r²SCAN run on tetragonal Ta₈Ag (I4/mmm, no. 139), Cd on the Ag site (Cd_Ag), 1 in 5 finished: N(E) within ~0.4 eV of EF = 0.869 states/eV per atom
r2SCAN+rVV10 run on Ta2WMo3N4 (P4mm), O substituting for N (site 2 of 4), 1 in 16 finished: N(E) within ~0.4 eV of EF = 0.306 states/eV per atom
r²SCAN run on Cu4Al (P213), Pb substituting for Al, 12.5% Pb finished: N(E) within ~0.4 eV of EF = 0.235 states/eV per atom
r2SCAN+D3(BJ) run on monoclinic PtCd₂Ag₂ (Cm, no. 8) finished: N(E) within ~0.4 eV of EF = 0.296 states/eV per atom, ΔE_mix vs. I4/m PtAg₄ and I4/m PtCd₄ = -60.81 meV per atom